Li2N2Zr in P-3m1, uniaxially strained by -1% along [11-20] by PET-OMat-S (machine-learned potential) → strain energy 1.057 meV per atom, longitudinal stress in uniaxial tension (+) or compression (−) -3.325 GPa
B2PSb in R3m, +3% biaxial strain in the (0001) plane, other dimensions held by revPBE+D3(BJ)+SOC → strain energy 24.84 meV per atom, average in-plane stress (tensile positive) 8.678 GPa
CdTe, (111) plane strained biaxially by +2.25%, remaining dimensions unchanged by GGA-PBEsol → strain energy 9.350 meV per atom, average in-plane stress (tensile positive) 1.992 GPa
AlAs2B in R3m, biaxially strained by -0.8% in the (0001) plane by PBEsol+D3(BJ) → strain energy 1.549 meV per atom, average in-plane stress (tensile positive) -1.625 GPa
α-GeTe in R3m, -3% biaxial strain in the (0001) plane, other dimensions held by GGA-PBE → strain energy 18.17 meV per atom, average in-plane stress (tensile positive) -3.699 GPa
Cu, biaxially strained by -0.8% in the (001) plane by EAM (force field) → strain energy 0.572 meV per atom, average in-plane stress (tensile positive) -0.985 GPa
6H-SiC in P63mc, +0.8% uniaxial strain along [0001] by MEAM (force field) → strain energy 0.995 meV per atom, longitudinal stress in uniaxial tension (+) or compression (−) 3.833 GPa
rock-salt CTi, biaxially strained by -1.2% in the (001) plane by MEAM (force field) → strain energy 5.878 meV per atom, average in-plane stress (tensile positive) -7.456 GPa
kotulskite (PdTe), biaxially strained by -0.75% in the (0001) plane by MACE-MPA-0 (machine-learned potential) → strain energy 0.743 meV per atom, average in-plane stress (tensile positive) -0.695 GPa
ordered AlP0.5As0.5 in P3m1, biaxially strained by -1.2% in the (11-20) plane by GFN1-xTB (tight binding) → strain energy 2.471 meV per atom, average in-plane stress (tensile positive) -1.532 GPa
Ge, (001) plane strained biaxially by +1.5%, remaining dimensions unchanged by MACE-MPA-0 (machine-learned potential) → strain energy 5.271 meV per atom, average in-plane stress (tensile positive) 2.311 GPa
antifluorite Rb2Se in Fm-3m, biaxially strained by +1.2% in the (001) plane by PET-MAD-S 1.6 (machine-learned potential) → strain energy 0.994 meV per atom, average in-plane stress (tensile positive) 0.322 GPa
alpha-AlF3 in R-3c, +3% biaxial strain in the (0001) plane by PET-OMat-S (machine-learned potential) (remark: doubtful) → strain energy 2.437 meV per atom, average in-plane stress (tensile positive) 1.921 GPa
Li in Im-3m, (001) plane strained biaxially by +1.6%, remaining dimensions unchanged by PET-OMAD-S (machine-learned potential) → strain energy 0.832 meV per atom, average in-plane stress (tensile positive) 0.403 GPa
CrB-type CaSi in Cmcm, +0.8% biaxial strain in the (001) plane by PET-OMAD-S (machine-learned potential) → strain energy 1.052 meV per atom, average in-plane stress (tensile positive) 0.884 GPa
rock-salt MgSe in Fm-3m, +3% uniaxial strain along [110], other dimensions held by PET-MAD-S 1.6 (machine-learned potential) → strain energy 6.866 meV per atom, longitudinal stress in uniaxial tension (+) or compression (−) 3.480 GPa
delafossite AgInO2, (0001) plane strained biaxially by +1%, remaining dimensions unchanged by PET-MAD-S 1.6+D3(BJ) (machine-learned potential) → strain energy 2.201 meV per atom, average in-plane stress (tensile positive) 2.358 GPa
ZnAl2O4 spinel in Fd-3m, +1.6% uniaxial strain along [001] by GGA-PBEsol → strain energy 1.251 meV per atom, longitudinal stress in uniaxial tension (+) or compression (−) 2.878 GPa
beta-Sn, biaxially strained by +0.8% in the (001) plane by GGA-PBEsol (remark: doubtful) → strain energy 0.893 meV per atom
cubic CdF2, biaxially strained by +2.4% in the (001) plane by GGA-PBEsol → strain energy 8.173 meV per atom, average in-plane stress (tensile positive) 4.582 GPa
antifluorite Li2S in Fm-3m, +3% shear strain between [110] and [001] by revPBE → strain energy 1.291 meV per atom, shear stress σ_s 0.838 GPa
B2 RuTi in Pm-3m, biaxially strained by +3% in the (110) plane by PET-OMat-S (machine-learned potential) → strain energy 27.54 meV per atom, average in-plane stress (tensile positive) 9.491 GPa
rock-salt SrTe in Fm-3m, uniaxially strained by -3% along [001] by GGA-PBEsol → strain energy 9.896 meV per atom, longitudinal stress in uniaxial tension (+) or compression (−) -3.059 GPa
AsGa, uniaxially strained by -1.5% along [110] by Tersoff (force field) → strain energy 1.634 meV per atom, longitudinal stress in uniaxial tension (+) or compression (−) -1.554 GPa